Calculated properties

crystal; system; method; remark; impurity segregation energy at the most favourable site with respect to a substitutional lattice site in bulk IrAl (negative = exothermic) [eV]
Mg substituting for Ir at the Σ3 (112)[1-10] symmetric tilt grain boundary in CsCl-type IrAl; one solute atom per 0.88 nm²; GGA-PBEsol; not checked against measurements; -0.83